Simulation summary

## CB4Cl6O (R3m)
LDA results
remark: doubtful: the result may have an error that comes from the set-up or the analysis
effective mass of electrons: 2.85 mₑ

## Mg4S2I3Br (Cm), on the lattice of Mg4Se2I3Br
EV93 results
remark: doubtful
effective mass of electrons: 0.49 mₑ

## C14H14N4O4 (P-1), -1.5% (001) biaxial strain
r²SCAN+rVV10 results
remark: doubtful
effective mass of electrons: 4.04 mₑ

## ullmannite-type BiIrS, [001] axis strained uniaxially by -3.6%
r²SCAN+D3(BJ)+SOC results
effective mass of electrons: 0.70 mₑ